With r2SCAN ΔSCF on r2SCAN+rVV10 geometries, we obtain for a surface Mg atom (bonded to 5 O, and to O of the adsorbate; level with the adsorbate-free surface's top heavy atom; one of 3 alike) beside intact adsorbed Mo(CO)6 on bare MgO(100) (coverage 0.71 per nm²) (remark: its lab check passed, but had no case like this; a bond of the surface opens) a core-level Mg 2p3/2 binding-energy shift (relative to the substrate's own line) of 0.66 eV, an initial-state part of the Mg 2p3/2 shift (relative to the substrate's own line) of 0.48 eV and a final-state (screening) part of the Mg 2p3/2 shift (relative to the substrate's own line) of 0.18 eV.